Computed values

When Ag2Au8Al3 (Cmmm) is calculated with DFT (r2SCAN), the heat of formation is -0.16 eV per atom.

We ran DFT (r2SCAN) on Ca2La2MgTi3O12 (P2_1/c) and found that its occupation n_5d per La atom is 1.2, its occupied La 5d band centre relative to the VBM is -2.47 eV, its occupation n_4f per La atom is 0.2, its occupied La 4f band centre relative to the VBM is -1.48 eV, its occupation n_3d per Ti atom is 2.0 and its occupied Ti 3d band centre relative to the VBM is -3.41 eV.

When RbCdGaF6 (Imma) is calculated with DFT (r2SCAN), the EFG tensor eigenvalue V_zz for Rb is -1.37 ×10²¹ V/m², the η_Q(Rb) is 0.18, the Rb NQCC (absolute value) is 4.41 MHz, the position of the highest-frequency peak in the rubidium NQR spectrum is 2.22 MHz, the EFG tensor eigenvalue V_zz for Cd is 11.9 ×10²¹ V/m² and the η_Q(Cd) is 0.84.

When TbBi2O4Br (P4/mmm) is calculated with DFT (r2SCAN), the O NQCC (absolute value) is 4.13 MHz, the position of the highest-frequency peak in the oxygen NQR spectrum is 1.11 MHz, the EFG tensor eigenvalue V_zz for Br is 3.77 ×10²¹ V/m², the η_Q(Br) is 0.00, the Br NQCC (absolute value) is 28.1 MHz and the position of the highest-frequency peak in the bromine NQR spectrum is 14.1 MHz.

We ran DFT (r2SCAN) on Fe6SiB2 (Immm) and found that its ρλ along the worst axis is 15.7 ×10⁻¹⁶ Ω m² and its current spin polarization is 60 %.

When BaMgAuGa2 (Imm2) is calculated with DFT (r2SCAN), the N(E_F) including spin-orbit coupling is 0.45 per eV per atom.

When Sr2Rh3PdAs4 (P-4m2) is calculated with DFT (r2SCAN), the absorption cross section per unit volume of a small sphere in water from 400 to 700 nm is 30 μm²/μm³ and the absorption cross section per unit volume of a small sphere in water from 700 to 1350 nm is 6.6 μm²/μm³.

When Cu2PdSiTe4 (I-42m) is calculated with r²SCAN+rVV10, the cell volume per atom is 25.7 Å³/atom.

We ran DFT (r2SCAN) on ScZn11 (I4_1/amd) and found that its absorptive part ε_2 of the interband dielectric function averaged from 800 to 2500 nm is 48.

We ran r²SCAN+U on BaCaMoF7 (P2_1/c) and found that its EFG tensor eigenvalue V_zz for Ba is 5.32 ×10²¹ V/m², its η_Q(Ba) is 0.69, its Ba NQCC (absolute value) is 30.4 MHz, its position of the highest-frequency peak in the barium NQR spectrum is 16.3 MHz, its EFG tensor eigenvalue V_zz for Ca is 1.79 ×10²¹ V/m² and its η_Q(Ca) is 0.67.

When TiCrP (P-62m) is calculated with DFT (r2SCAN), the absorptive part of the interband relative permittivity at 3 eV is 23 and the absorptive part of the interband relative permittivity at 5 eV is 6.7.

When Ba4Hf3O10 (I4/mmm) is calculated with r²SCAN shifted to the HSE06 gap, the long-wavelength limit of the optical refractive index n_∞ is 1.99, the electronic part of the relative permittivity (ε_el) is 3.96, the optical constant n at 589 nm is 2.03, the long-wavelength birefringence is 0.017, the optical birefringence at 589 nm is 0.018 and the Abbe's number is 41.

We ran DFT (r2SCAN) on CaZn2 (P6/mmm) and found that its calcium 3d density of states at the Fermi energy per eV per calcium atom is 0.73 and its zinc 3d density of states at the Fermi energy per eV per zinc atom is 0.006.

When Cs2LiGdAt6 (Fm-3m) is calculated with r²SCAN+rVV10, the formation energy relative to the convex hull is 11 meV atom⁻¹, the density is 6.14 g cm⁻³ and the formation energy with SOC is -1.285 eV per atom.

When Fr4OBr2 (I4/mmm) is calculated with r²SCAN+rVV10, the Br NQCC (absolute value) is 22.8 MHz and the position of the highest-frequency peak in the bromine NQR spectrum is 11.4 MHz.

When Li3Sr2C6O6N6F (P6_3/m) is calculated with hybrid DFT (HSE06), the calculated minimum direct band gap is 5.46 eV and the calculated band-gap energy (incl. SOC) is 5.46 eV.